Computed values

| crystal | system | theory | remark | harmonic wavenumber [cm⁻¹] |
|---|---|---|---|---|
| α-cristobalite SiO2(101) with 4.9 single silanols per nm² | gain peak (mostly the O-H stretch of weakly hydrogen-bonded OH bonded to Si) in the infrared difference spectrum (after less before, reacting groups only, field normal to the surface, 20 cm-1 line width) of the step Hf-O-H* + SiMe3(NMe2) → Hf-O-SiMe3* + HNMe2 (earlier: HfCl4 binds at O-H and loses Cl as HCl, then H2O replaces the grafted group's Cl with OH, releasing HCl (three times)), 1.6 nm² cell | r2SCAN+rVV10 | such values missed their lab check in r2SCAN+rVV10; the product may have lower forms | 3756 |